Calculated properties

PBEsol (partly with r2SCAN force constants) + T-matrix and Boltzmann transport gives Ba on In's site in ZnInGaO4 (space group R3m) (ordered model, charge -1, no free-carrier scattering, 1e20 defects/cm³, averaged over directions) (remark: the same calculation in r2SCAN missed its lab check on dopants that give free carriers; the defect's scattering is probably a little low; the real, disordered material conducts heat much less well) a lattice thermal conductivity at 300 K (free paths limited by boundaries to 20 nm) of 4.86 W/(m K), a lattice thermal conductivity at 300 K (free paths limited by boundaries to 100 nm) of 8.12 W/(m K) and a lattice thermal conductivity at 300 K (free paths limited by boundaries to 1000 nm) of 12.9 W/(m K).

PBEsol (partly with r2SCAN force constants) + T-matrix and Boltzmann transport predicts that a Niᵢ center in α-GaN (uncharged defects at 1E20/cm3, mean over crystal directions) (remark: the same calculation in r2SCAN missed its lab check; rough, as an atom is too loosely held to be harmonic) has a lattice thermal conductivity at 300 K (with only the defect's force-constant change, as if it had no mass) of 78.8 W/(m K).

HSE06 (partly with r2SCAN force constants) + T-matrix and Boltzmann transport predicts that a Cr_{In} center in zincblende InP (space group F4̄3m, #216) (neutral defect with 3 unpaired electrons, concentration 1 × 10²⁰ cm⁻³) (remark: the same calculation in r2SCAN missed its lab check; leaves out scattering by the defect's spin or reorientation; rough, as its electronic state depends on the k-points; rough, as an atom is too loosely held to be harmonic) has a lattice thermal conductivity at 300 K (with only the defect's mass change) of 45.0 W/(m K) and a lattice thermal conductivity at 300 K (with only the defect's force-constant change) of 14.0 W/(m K).

PBEsol (partly with r2SCAN force constants) + T-matrix and Boltzmann transport gives a Ptᵢ center in wurtzite AlN (uncharged defects, mean over crystal directions) (remark: the same calculation in r2SCAN missed its lab check) a lattice thermal conductivity at 300 K (1e17 defects/cm³) of 308 W/(m K), a lattice thermal conductivity at 300 K (1e18 defects/cm³) of 282 W/(m K), a lattice thermal conductivity at 300 K (1e19 defects/cm³) of 197 W/(m K) and a lattice thermal conductivity at 300 K (1e20 defects/cm³) of 70.0 W/(m K).

HSE06 (partly with r2SCAN force constants) + T-matrix and Boltzmann transport gives a Bᵢ center in α-BeO (defect charge +3, concentration 1e20 cm⁻³, carrier-phonon scattering not included) (remark: the same calculation in r2SCAN missed its lab check on dopants that give free carriers; the defect's scattering is probably a little low) a lattice thermal conductivity at 300 K (perpendicular to c) of 160 W/(m K) and a lattice thermal conductivity at 300 K (along c) of 150 W/(m K).

PBEsol (partly with r2SCAN force constants) + T-matrix and Boltzmann transport predicts that interstitial Al in zinc-blende GaSb (space group F-43m) (charge +1, no free-carrier scattering) (remark: the same calculation in r2SCAN missed its lab check on dopants that give free carriers; the defect's scattering is probably a little low; from a small supercell, whose images affect the defect strongly; the host's gap nearly or wholly closes in this functional) has a lattice thermal conductivity at 300 K (1e17 defects/cm³) of 29.9 W/(m K), a lattice thermal conductivity at 300 K (1e18 defects/cm³) of 29.6 W/(m K), a lattice thermal conductivity at 300 K (1e19 defects/cm³) of 27.3 W/(m K), a lattice thermal conductivity at 300 K (1e20 defects/cm³) of 18.4 W/(m K) and a lattice thermal conductivity at 300 K (1e21 defects/cm³) of 8.34 W/(m K).

PBEsol (partly with r2SCAN force constants) + T-matrix and Boltzmann transport gives Na on Al's site in AlSb (space group F-43m) (charge -2, no free-carrier scattering, 1e20 defects/cm³) (remark: the same calculation in r2SCAN missed its lab check on dopants that give free carriers; the defect's scattering is probably a little low; rough, as an atom is too loosely held to be harmonic) a lattice thermal conductivity at 300 K (free paths limited by boundaries to 20 nm) of 3.22 W/(m K), a lattice thermal conductivity at 300 K (free paths limited by boundaries to 100 nm) of 5.59 W/(m K) and a lattice thermal conductivity at 300 K (free paths limited by boundaries to 1000 nm) of 8.23 W/(m K).

PBEsol (partly with r2SCAN force constants) + T-matrix and Boltzmann transport gives a Mnᵢ center in 3C-CSi (q = +2, 5 unpaired spins, without phonon-carrier scattering) (remark: the same calculation in r2SCAN missed its lab check on dopants that give free carriers; the defect's scattering is probably a little low; leaves out scattering by the defect's spin or reorientation; may not be converged in the phonon mesh) a lattice thermal conductivity at 300 K (1e17 defects/cm³) of 481 W/(m K), a lattice thermal conductivity at 300 K (1e18 defects/cm³) of 470 W/(m K), a lattice thermal conductivity at 300 K (1e19 defects/cm³) of 389 W/(m K) and a lattice thermal conductivity at 300 K (1e20 defects/cm³) of 210 W/(m K).